| crystal | case | functional | remark | vertical -1→0 CTL above the VBM of 1L WSe2 [eV] | relaxation energy after the vertical transition from charge -1 to 0 [eV] | total mass-weighted displacement, 0/-1 [amu^½ Å] |
|---|---|---|---|---|---|---|
| nitrogen vacancy near the interface between hexagonal BN and monolayer WSe2 | 1.9 Å into the h-BN from interface 1, at a site bonded to 3 B | HSE06+D3(BJ) | one site in one model; one charge is only metastable; includes a wider rearrangement of the stack; not converged with the cell's size; this method missed its lab check | 1.99 | 0.25 | 1.4 |